## wurtzite gallium(III) nitride in P63mc, Fe_Ga–Sn_Ga center, charge +1, spin 5/2, about Cs symmetry, nucleus: Ga with 4 N at 1.94 to 1.95 Å, 3.17 Å from the atom with the most spin, mean of 2 alike
HSE06 results
CQ(⁶⁹Ga): 3.47 MHz
asymmetry parameter η: 0.84
spin density integrated over the atom's Voronoi cell: 0.009 electrons
s-orbital spin population in the atom's PAW sphere: 0.002 electrons
PAW-sphere p spin population of the atom: 0.004 electrons
d contribution to the site's PAW-sphere spin magnetisation: 0.004 electrons